DFT results

C4H6N2Se3 (P2_1/c), at the lattice parameters of C4H6N2S3 by mBEEF -> reciprocal of the direction-averaged inverse hole effective mass 2.898 m0
SiSe2 (P-3m1), +2.25% biaxial (0001) strain at constant perpendicular cell length by LDA (VWN) -> reciprocal of the direction-averaged inverse hole effective mass 0.409 m0